Calculated properties

formula & system & method & remark & lower limit of log10 of the uptake-rate ratio Ru(0001)/SiOCH at 150 °C & lower limit of log10 of the uptake-rate ratio Ru(0001)/SiOCH at 250 °C & lower limit of log10 of the uptake-rate ratio Ru(0001)/SiOCH at 350 °C & upper bound for the uptake rate on Ru(0001) relative to that on SiOCH, as log10, at 150 °C & upper bound for the uptake rate on Ru(0001) relative to that on SiOCH, as log10, at 250 °C & upper bound for the uptake rate on Ru(0001) relative to that on SiOCH, as log10, at 350 °C \\
\hline
bare Ru(0001) versus methylated amorphous SiO2 (a model of SiOCH), with 2.8 Si-CH3 and 1.4 OH per nm² & initial uptake of (1-ethyl-1,4-cyclohexadiene)(ethylbenzene)ruthenium after the inhibitor aniline (100 Pa; a layer with a one-molecule gap in each cell wherever it stays), precursor at 10 Pa & transition-state theory on r2SCAN+rVV10 (no better than guessing on published processes) & this method missed its lab check on sticking probabilities; first steps on ideal surfaces, not a film's selectivity; one patch of a glass that a learned potential made; the limits are for a further step that takes 1 s or no time; the slab may have a lower form; this approach missed its lab check on selectivity; uptake on Ru(0001) may be too high; uptake on SiOCH is rough & 11.9 & 10.9 & 10.1 & 14.0 & 15.0 & 14.9 \\